According to PET-MAD-S 1.6 (machine-learned potential), CdMgO3Zn [P3m1] (-1.5% biaxial strain parallel to (0001)) has an energy difference ΔE with respect to the unstrained lattice of 3.668 meV/atom and a mean in-plane stress σ_∥ (positive = tensile) of -3.050 GPa.

At the HSE06 hybrid DFT level, Sr2WMoO8 [I-4] shows a highest Γ-point phonon frequency of the simulation cell of 956.7 cm-1.

At the PET-OMat-S+D3(BJ) (machine-learned potential) level, S3SeSi2 [P-3m1] shows an average volume per atom of 18.9 A^3/atom.

According to r2SCAN meta-GGA, MgRh5 [P-62m] (+1% biaxial strain parallel to (0001)) has a strain perpendicular to the (0001) plane of -0.699 %.

At the DFT (PBEsol) level, CaCo2Ge2 [I4/mmm] shows an average volume per atom of 15.6 A^3/atom.

According to N12, RhSn2 [Fm-3m] (+2% (001) biaxial strain, out-of-plane dimension fixed) (remark: without LO-TO splitting) has an ω_max(Γ) of 149 cm-1.

At the OFR2 level, Lu3MgN [Pm-3m] shows an average volume per atom of 20.7 A^3/atom.

According to HISS, BrF2Rb [R-3m] has an electron effective mass m* of 0.89 mₑ.

At the HSE06 hybrid DFT level, pyrite-type SnO2 [Pa-3] (+1.5% shear strain between [110] and [001]) shows a calculated E_g of 2.65 eV. In experiments on unstrained SnO2 (phase not stated), the band gap is 3.6 eV (bulk, approximate).

According to DFT-LDA, Al4As4Ga2NP [Cm] ([001], [010] shear strain component = +1.5%) has an energy difference ΔE with respect to the unstrained lattice of 0.736 meV/atom and a shear component of the stress tensor of 0.808 GPa.

According to DFT (PBEsol), Al3As5In2 [Imm2] has a formation enthalpy of -0.33 eV per atom.

At the r2SCAN meta-GGA level, PPt3Y [P4mm] shows a DOS within ~0.4 eV of E_F of 0.463 states/eV per atom.